With DFT (LDA), we obtain for Cu$_{i}^{×}$ in tetragonal Cu$_2$ZnI$_4$ (#121) (35-atom supercell, referenced to the pure elements) (remark: doubtful: it includes the strain energy of another functional's geometry) a formation energy E$_f$ of 1.86 eV. With PET-OMat-S (machine-learned potential), we obtain for Mo7WN8 (C2/m) a ΔE$_f$ of -0.45 eV atom⁻¹. Calculations on W$_{In}$ in antiperovskite Sc$_3$InN (substituted fraction x = 1/8) with revTPSS yield a density of electronic states g(E) within roughly 0.4 eV on either side of the Fermi level of 0.513 states/eV per atom. Calculations on Co$_{Ni}$ (4-fold site) in orthorhombic Ca$_2$Ni$_3$GaSi$_4$ (#21) (substituted fraction x = 1/9) with DFT (r2SCAN) yield a substitution energy E$_{sub}$ of 0.63 eV. Calculations on a (101) slab of tetragonal Ru$_2$Co$_2$CuAl$_5$ (#123) (film thickness 11.6 Å) with r2SCAN+rVV10 yield a net magnetization of 0.18 μB/atom. With PET-OMat-S (machine-learned potential), we obtain for Ga4SeSTe4 (Cm) a cell volume per atom of 30.7 Å³ per atom. With hybrid DFT (HSE06), we obtain for a (001) slab of orthorhombic Pb$_3$SeTe$_2$ (#71) (film thickness 13.4 Å) an ionization energy of 4.94 eV. With DFT-PBEsol, we obtain for Ge substituting for Ga (site 5 of 5) in Ga5Al2Sb7 (Cm) (1 in 15) (remark: doubtful) a substitution energy E$_{sub}$ of 0.82 eV. Calculations on Vac$_{O}^{×}$ (site 4 of 4) in tetragonal Cs$_2$V$_5$O$_{13}$ (#107) (40-atom host supercell) with r2SCAN+D3(BJ)-ATM yield a net spin magnetic moment per cell of 2 μB and a max. atomic spin moment m$_s$ of 0.634 μB. With optPBE-vdW, we obtain for Lu$_{Na}^{×}$ (site 1 of 2) in rhombohedral Na$_3$LuCl$_6$ (#148) (30-atom supercell, referenced to the pure elements) (remark: doubtful: it includes the strain energy of another functional's geometry) a formation energy E$_f$ of 3.69 eV. Calculations on a (10-10) slab of hexagonal Ti$_6$ZnTe$_2$ (#189) (film thickness 18.3 Å) with hybrid DFT (HSE06) yield a density of electronic states g(E) within roughly 0.2 eV on either side of the Fermi level of 0.497 states/eV per atom. Calculations on Co$_{Cu}$ in monoclinic Ti$_3$CuAl$_2$ (#10) (substituted fraction x = 1/4) with DFT (LDA) yield a density of electronic states g(E) within roughly 0.4 eV on either side of the Fermi level of 0.990 states/eV per atom.